formula  symmetry  theory  result
Ta$_2$Am$_2$O$_7$  Fd$\bar{3}$m, cubic  r²SCAN  total magnetic moment per atom 1.27 Bohr magnetons per atom
Ag$_6$GeO$_8$S  I4$_1$/amd, tetragonal  r²SCAN  onset of interband transitions 1.29 eV; percentage of solar radiation absorbed by an opaque slab 82 %; luminous transmittance of a 10 nm thick film 78 %; spectral extent of optical hyperbolicity 0.00 eV; mean ε2 over 800–2500 nm (interband only, no Drude term) 0.50